Calculated properties

| compound | symmetry | system | functional | remark | result |
|---|---|---|---|---|---|
| polar orthorhombic HfO₂ | Pca2₁ | complex formed by Si on the Hf site and Zr on the Hf site, charge +1, spin 1/2, about C1 symmetry, nucleus: O with 1 Si at 1.87 Å and 2 Hf at 2.10 to 2.23 Å, 2.22 Å from the atom with the most spin | HSE06 | the electron may be partly the host's own | ¹⁷O isotropic hyperfine coupling constant -52.3 MHz; axial component of the ¹⁷O hyperfine tensor, (A∥ − A_iso)/2 -43.3 MHz; eQV_zz/h at the ¹⁷O nucleus -3.30 MHz; electric field gradient asymmetry parameter 0.58; net spin within the atom's Voronoi cell 0.256 electrons; Ns↑ − Ns↓ in the atom's PAW sphere 0.008 electrons |
| α-Al2O3 | R-3c | Zn on Al's site next to Zr on Al's site, charge -1, spin 1/2, about C1 symmetry, nucleus: O with 3 Al at 1.82 to 1.94 Å and 1 Zr at 2.09 Å, 2.09 Å from the atom with the most spin | PBEsol on HSE06 geometries | - | ¹⁷O isotropic hyperfine coupling constant 3.17 MHz; axial component of the ¹⁷O hyperfine tensor, (A∥ − A_iso)/2 -5.19 MHz; eQV_zz/h at the ¹⁷O nucleus -2.59 MHz; net spin within the atom's Voronoi cell 0.065 electrons |
| monoclinic ZrO₂ | - | complex formed by Al on the Zr site and Ga on the Zr site, charge -1, spin 1/2, about C1 symmetry, nucleus: O with 1 Al at 1.95 Å and 2 Zr at 2.04 to 2.05 Å, 2.38 Å from the atom with the most spin | HSE06 | this charge is never the stable one | ¹⁷O isotropic hyperfine coupling constant -25.9 MHz; axial component of the ¹⁷O hyperfine tensor, (A∥ − A_iso)/2 -18.7 MHz; eQV_zz/h at the ¹⁷O nucleus -1.04 MHz; electric field gradient asymmetry parameter 0.80; net spin within the atom's Voronoi cell 0.108 electrons; Ns↑ − Ns↓ in the atom's PAW sphere 0.004 electrons |